compound; method; electron barrier from the first layer into the second [eV]; hole barrier from the first layer into the second [eV]; calculated first layer's gap [eV]; calculated second layer's gap [eV]
InP/InxGa1−xP (x = 0.8125) heterostructure on InP(001); HSE06 + spin-orbit coupling; 0.055; -0.071; 1.384; 1.368
Hg0.3125Mg0.6875S/Cd0.125Mg0.875S on GaAs(001); HSE06 + spin-orbit coupling; 0.898; 0.558; 2.594; 4.050